Compound  Symmetry  Method  Total magnetic moment per atom [μB/atom]
AgMg2AlSe4  I-42m  r²SCAN  0.00
tetragonal double perovskite Sr2GaSbO6  -  r²SCAN+U  0.00
3C-SiC  F-43m  r²SCAN  0.00
Cs3SCl  Pnma  r²SCAN  0.00